First-principles data

compound & space group & system & method & remark & result & experiment \\
\hline
Ag2MgGeTe4 & I-4 & temperature: 300 & Boltzmann equation in r2SCAN+rVV10 & - & mean κ$_{lat}$ at T = 300 K obtained by solving the phonon Boltzmann equation with r2SCAN force constants 0.88 W/mK; r2SCAN BTE phonon thermal conductivity κ$_{ph}$ in the direction of poorest heat conduction at 300 K 0.85 W/mK; ratio of κ$_{L}$ in the most conductive direction to that in the least conductive at 300 K (Boltzmann transport, r²SCAN) 1.04; mean relative spectral width of the phonon modes at 300 K from Boltzmann transport theory at the r²SCAN level 4.31 %; fractional contribution of intermode tunnelling to κ$_{ph}$ at T = 300 K from the phonon Boltzmann equation in r2SCAN 9.75 % & - \\
tetragonal magnesium tin telluride (MgSn$_{4}$Te$_{5}$) & I4/m & temperature: 600, bands: hse06, carriers: holes, doping: 19 & AMSET without the carriers' screening of phonons (r2SCAN's bands fitted to HSE06's, with spin-orbit coupling) & - & ratio of POP to total scattering rate for holes in the pristine crystal at T = 600 K 94 %; intrinsic hole–polar-phonon scattering rate at 600 K 40.6 per ps; thermoelectric power from AMSET for 10¹⁹ holes/cm³ at 600 K 295 uV/K & - \\
monoclinic V$_{2}$O$_{5}$ (vanadium pentoxide) & C2/m & - & AMSET without the carriers' screening of phonons (r2SCAN's bands fitted to HSE06's, with spin-orbit coupling) & - & electron mobility at 900 K (AMSET) 1 cm²/Vs; AMSET-calculated power factor (PF) at 900 K, maximised over electron concentration 1.9 μW/(cm K²); AMSET thermopower at n = 10¹⁹ cm⁻³ and T = 900 K -540 uV/K; maximum figure of merit zT under electron doping at 900 K using an assumed lattice thermal conductivity 0.16; AMSET electron mobility along the second-best axis at 900 K 0.0 cm²/Vs; electron POP scattering rate at 900 K (undoped crystal) 577.5 per ps & - \\
orthorhombic Al$_{2}$S$_{3}$ (aluminum sulfide) & Imm2 & temperature: 300 & r2SCAN & - & phonon thermal conductivity along the c axis at 300 K from r2SCAN Boltzmann transport calculations 12.01 W/mK & - \\
monoclinic NbO$_{5}$Sb & C2/m & - & HSE06 & - & net magnetization 0.00 Bohr magnetons per atom & - \\
cubic zinc iridium telluride (ZnIr$_{2}$Te$_{4}$) & Fd$\bar{3}$m & gap: G0W0, wavelength: 365, period: 100, width: 30, height: 150 & Meep, on r2SCAN+rVV10 with the gap of G₀W₀@r2SCAN & - & ER of the wire-grid polarizer (WGP) at 365 nm 30.9 dB; TM transmittance of the wire-grid polarizer at 365 nm 65 % & - \\
hexagonal CNTa$_{2}$ & P6$_{3}$/mmc & (10$\bar{1}$1) face & r2SCAN & - & surface formation energy 2.69 J m-2 & - \\
Cs6Rb2AuTl6In5 & R-3c & - & r2SCAN+rVV10 & - & shear modulus 8 GPa; elastic modulus 19 GPa & - \\
orthorhombic Ca$_{10}$F$_{16}$Se$_{3}$ & Pmm2 & - & r2SCAN & - & mass density 3.47 g/cc; energy relative to competing phases 46 meV atom⁻¹; cohesion energy 5.25 eV/atom & - \\
orthorhombic In$_{4}$Se$_{3}$ (tetraindium triselenide) & Pmma & - & r2SCAN & - & mass density 5.20 g/cc; energy relative to competing phases 190 meV atom⁻¹; cohesion energy 2.85 eV/atom; N(E$_{F}$) 0.01 per eV per atom & - \\
PdF2-type magnesium fluoride & - & - & r2SCAN & - & ε$_{∞}$ (r2SCAN) 2.05 & MgF2 (rutile, P42/mnm): electronic permittivity = 1.9 \\
VSbO5 & P21/c & - & r2SCAN & - & net magnetization 0.00 Bohr magnetons per atom & - \\
YSb & P-6m2 & - & r2SCAN & - & mass density 5.67 g/cc; energy relative to competing phases 266 meV atom⁻¹; N(E$_{F}$) 0.06 per eV per atom & YSb (Fm-3m): density = 5.97 g/cm³ (298 K) \\
skutterudite nickel triphosphide & - & - & linear response in r2SCAN & - & electron-phonon coupling constant λ 0.57 & - \\
monoclinic BaCN$_{2}$O$_{2}$Si & Cm & - & PBE0 & without LO-TO splitting & highest Γ-point phonon frequency 2217 cm^-1 & - \\
monoclinic zinc tin oxide (ZnSnO$_{2}$) & C2/m & - & HSE06 & - & calculated energy gap 2.40 eV & - \\